KRbCl2F2 (Cmcm)
functional: HSE06
formation energy from the elements: -1.86 eV/atom

Ge6SSeTe4 (P3m1, trigonal)
functional: rVV10
formation energy from the elements: -0.18 eV/atom

IrPO4 (I41md)
functional: WC
remark: doubtful: it includes the strain energy of another functional's geometry
formation energy from the elements: -1.20 eV/atom

GaY$_{2}$Sb$_{4}$ (No. 115)
functional: PET-OMAD-S (machine-learned potential)
formation energy from the elements: -0.68 eV/atom

AlSc$_{4}$YN$_{6}$ (No. 47)
functional: AM05
remark: doubtful: it includes the strain energy of another functional's geometry
formation energy from the elements: -1.70 eV/atom

Ga$_{3}$Mg (No. 123)
functional: rSCAN
remark: doubtful: it includes the strain energy of another functional's geometry
formation energy from the elements: -0.05 eV/atom

Pb6CdSe7 (I4/mmm)
functional: r2SCAN
formation energy from the elements: -0.67 eV/atom

KTlGeCl5Br (Imm2)
functional: r2SCAN
formation energy from the elements: -1.32 eV/atom

NiRuW$_{2}$ (No. 123)
functional: r2SCAN
formation energy from the elements: 0.03 eV/atom

In$_{2}$SeS (No. 160)
functional: PBEsol
formation energy from the elements: -0.44 eV/atom

Cu$_{2}$Rh (No. 12)
functional: HSE06
remark: doubtful: it includes the strain energy of another functional's geometry
formation energy from the elements: 0.10 eV/atom

AgLaCa$_{2}$F$_{8}$ (No. 139)
functional: r2SCAN
formation energy from the elements: -3.78 eV/atom